{"formula": "gaseous Se(NEtMe)2", "case": "name: bis(ethylmethylamido)selenium", "xc": "G0W0@ωB97X-D3(BJ)//ωB97X-D3(BJ)", "remark": "not checked against measurements", "electron binding energy of occupied level 18, numbered downward from the highest with degenerate levels taken together [eV]": 21.0, "electron binding energy of occupied level 19, numbered downward from the highest with degenerate levels taken together [eV]": 21.7, "electron binding energy of occupied level 20, numbered downward from the highest with degenerate levels taken together [eV]": 22.6, "electron binding energy of occupied level 21, numbered downward from the highest with degenerate levels taken together [eV]": 24.0, "electron binding energy of occupied level 22, numbered downward from the highest with degenerate levels taken together [eV]": 27.6, "electron binding energy of occupied level 23, numbered downward from the highest with degenerate levels taken together [eV]": 28.3}